Calculated properties

At the r2SCAN+rVV10 level, Tb16B4Br23 (space group #12) shows a (ρλ)_max (worst transport axis) of 941 ×10⁻¹⁶ Ω m² and a charge-current spin polarization P_j of -89 %.
According to r2SCAN meta-GGA, ZnLaAs2 (space group #129) has a (ρλ)_max (worst transport axis) of 69.1 ×10⁻¹⁶ Ω m².
According to r2SCAN meta-GGA, Ta2Nb2Mo3 (space group R-3m) has a (ρλ)_max (worst transport axis) of 7.04 ×10⁻¹⁶ Ω m².
At the r2SCAN meta-GGA level, NiY4Se3 (space group #65) shows a (ρλ)_max (worst transport axis) of 47.5 ×10⁻¹⁶ Ω m².
According to r2SCAN meta-GGA, BaAgSi (space group Immm) has a (ρλ)_max (worst transport axis) of 76.5 ×10⁻¹⁶ Ω m².
At the r2SCAN+rVV10 level, SrScSb (space group P4/nmm) shows a (ρλ)_max (worst transport axis) of 74.7 ×10⁻¹⁶ Ω m² and a charge-current spin polarization P_j of 38 %.
According to r2SCAN meta-GGA, FeCa3N3 (space group #176) has a (ρλ)_max (worst transport axis) of 266 ×10⁻¹⁶ Ω m².
At the r2SCAN+rVV10 level, SnBaP (space group #129) shows a (ρλ)_max (worst transport axis) of 72.5 ×10⁻¹⁶ Ω m².